DFT results

formula & symmetry & case & theory & remark & compression modulus [GPa] \\
\hline
Sn$_{3}$ZrO & Pm$\bar{3}$m, cubic & - & vdW-DF2 & - & 56 \\
Ta2RuGe2 & P4/mbm & - & PBEsol & - & 212 \\
lithium hexafluorohafnate & P$\bar{3}$1m, trigonal & - & r²SCAN & - & 67 \\
AlBr$_{2}$I & C2/m, monoclinic & - & rev-vdW-DF2 & - & 20 \\
MgCd$_{3}$S$_{2}$Se$_{2}$ & R3m, rhombohedral & - & r²SCAN & - & 55 \\
CdCu2O3 & Cmmm & - & MACE-MPA-0 (machine-learned potential) & - & 123 \\
Ba$_{2}$Cu$_{2}$PBiO & Cm, monoclinic & - & SevenNet-0 (machine-learned potential) & - & 31 \\
CoNi$_{2}$In & I$\bar{4}$m2, tetragonal & - & SevenNet-l3i5 (machine-learned potential) & doubtful: it relaxed to a cell whose proportions differ from the given one's by over 8% & 150 \\
NdSb2O4Cl & P4/mmm & - & MACE-MPA-0 (machine-learned potential) & - & 77 \\
SrRh$_{2}$SiGe & I4mm, tetragonal & - & HSE06 & - & 93 \\
C$_{11}$H$_{20}$P$_{2}$O$_{3}$ & P1, triclinic & - & r²SCAN+D3(BJ) & doubtful: the cell isn't fully relaxed & 8 \\
ScMnFe$_{2}$C & P4/mmm, tetragonal & - & PET-OMat-S (machine-learned potential) & - & 173 \\
Mg$_{2}$Cu$_{2}$Si$_{3}$ & C2/m, monoclinic & - & PET-OMat-S (machine-learned potential) & - & 81 \\
BiScCl$_{6}$ & R$\bar{3}$, rhombohedral & - & PBEsol & - & 22 \\
Ti$_{2}$TaMoNi$_{2}$ & P4mm, tetragonal & - & PBEsol & - & 184 \\
VWAs$_{2}$ & Pmc2$_{1}$, orthorhombic & - & MACE-MPA-0 (machine-learned potential) & - & 170 \\
InCoGaF6 & C2 & - & HSE06 & - & 36 \\
Ru$_{4}$CuNi & P3m1, trigonal & - & PET-OMat-S (machine-learned potential) & - & 239 \\
Rb$_{2}$LiAuH$_{6}$ & I4/mmm, tetragonal & - & r²SCAN & - & 15 \\
RbNa$_{3}$Ga$_{4}$H$_{4}$ & Pm, monoclinic & - & SevenNet-0 (machine-learned potential) & - & 14 \\
MgBi$_{2}$O$_{6}$ & P$\bar{3}$1m, trigonal & - & r²SCAN & - & 110 \\
Fe$_{2}$Pt$_{3}$Ni$_{2}$ & I4mm, tetragonal & - & EAM (force field) & doubtful: it relaxed to a cell whose proportions differ from the given one's by over 8% & 181 \\
3R-calcium digermanide & - & - & MACE-MPA-0 (machine-learned potential) & - & 56 \\
BaYRe$_{4}$P$_{4}$ & P4/mmm, tetragonal & at 3 gigapascals & MACE-MPA-0 (machine-learned potential) & - & 115 \\